Computed values

tetragonal Zr2PdAl (P4/mmm, No. 123), (1 1 0) slab, 4.2 Å film
functional: LDA
electronic density of states near the Fermi level (within about 0.2 eV): 1.651 states/eV per atom

rhombohedral RhPd4 (R-3m, No. 166)
functional: PET-OMat-S (machine-learned potential)
cell volume per atom: 15.0 A^3/atom

wolframite-type InVO4 (P2/c, No. 13), point defect Ti_In, 1 in 4
functional: PBEsol
net spin magnetic moment per cell: 1 μ_B
maximum site-projected spin moment: 0.342 μ_B

B6C (R-3m), Zn-on-B substitution (next to 1 C), 1 in 48
functional: r2SCAN
energy of substitution: 3.79 eV

cubic Sc2Ir (Fd-3m, No. 227), point defect Hf_Sc (6-fold site), 1 in 16
functional: HSE06
energy of substitution: -0.28 eV

CuPtF6 (P-31c), neutral Cu interstitial, 48-atom cell
functional: PBEsol+DMFT
maximum PM-phase persistent d-shell moment: 0.946 μ_B
largest instantaneous d-shell magnetic moment: 0.989 μ_B

monoclinic Zr3TiS4Se4 (Cm, No. 8)
functional: rVV10
maximum phonon frequency at Γ (simulation cell): 315.6 cm-1

tetragonal LuSi2TaO8 (I-4m2, No. 119), point defect V_Si^{0} (site 2 of 2), 36-atom cell, from the pure elements
functional: HSE06
defect formation enthalpy ΔH_f: 11.80 eV